{"formula": "CaUF6", "sg": "P21/m", "xc": "r2SCAN meta-GGA", "enthalpy of formation [eV per atom]": -4.1}
{"formula": "Os₂Sc₇Te₂", "sg": "Imm2, No. 44", "xc": "r2SCAN meta-GGA", "calculated bandgap energy [eV]": 0.0}
{"formula": "KCrSe", "sg": "P4/nmm", "xc": "r2SCAN+rVV10", "enthalpy of formation [eV per atom]": -0.7}
{"formula": "AlBeO₄V", "sg": "C2/m, No. 12", "xc": "DFT (PBE)", "bulk modulus B [GPa]": 195}
{"formula": "AgFeLa₂O₆", "sg": "P2₁/c, No. 14", "xc": "DFT (PBE)", "largest atomic magnetic moment [Bohr magnetons]": 2.23, "spontaneous magnetization [T]": 0.00, "FM stabilisation energy against the most favourable competing order [meV per magnetic atom]": -3}
{"formula": "GdAuSi", "sg": "P63/mmc", "xc": "r2SCAN meta-GGA", "shear modulus [GPa]": 49, "Young modulus [GPa]": 127}
{"formula": "FTl", "sg": "F4̄3m, No. 216", "xc": "DFT (PBE)", "calculated bandgap energy [eV]": 3.2}
{"formula": "CdHgO₂", "sg": "C2/m, No. 12", "xc": "r2SCAN meta-GGA", "crystal density [g/cm^3]": 8.89, "signed distance to the hull of all other phases (positive above) [meV per atom]": -17, "cohesive energy [eV per atom]": 2.66}
{"formula": "InLaZn", "sg": "P6₃/mmc, No. 194", "xc": "r2SCAN meta-GGA", "volume per atom [Å³ per atom]": 26}
{"formula": "B₂LiRh₅Sc₂", "sg": "P4/mmm, No. 123", "xc": "r2SCAN meta-GGA", "volume per atom [Å³ per atom]": 14}
{"formula": "La₂NaPS₂", "sg": "P6₃/mmc, No. 194", "xc": "r2SCAN meta-GGA", "enthalpy of formation [eV per atom]": -2.0}
{"formula": "AgMg₂Pd", "sg": "Fm3̄m, No. 225", "xc": "DFT (PBE)", "enthalpy of formation [eV per atom]": -0.5}